Calculated properties

Crystal & Symmetry & System & Functional & Remark & Result \\
\hline
ordered WS1.4Se0.6 & - & antimony replacing sulfur (SbS) (site 3 of 7) in a sheet, 1 in 14 & HSE06 & - & calculated widest gap near the Fermi level 1.756 eV; calculated gap between filled and empty levels 0.420 eV; net spin moment of the cell 1 μB; largest spin moment on one atom 0.186 μB \\
Pb4SeTe3 & P-1 & - & HSE06 & - & calculated widest gap near the Fermi level 1.117 eV; calculated gap between filled and empty levels 1.117 eV \\
γ-Ba4Ta2O9 & #176 & rubidium replacing barium (RbBa) (site 3 of 3), 1 in 8 & HSE06 & - & calculated widest gap near the Fermi level 4.428 eV; calculated gap between filled and empty levels 0.935 eV; net spin moment of the cell 1 μB; largest spin moment on one atom 0.323 μB \\
Sr6N2BiSb & #225 & neutral strontium vacancy (VSr), 30-atom cell & r²SCAN & doubtful: the moment doesn't fit the electron count, so bands are partly filled on this k-mesh & calculated widest gap near the Fermi level 0.498 eV; calculated gap between filled and empty levels 0.000 eV \\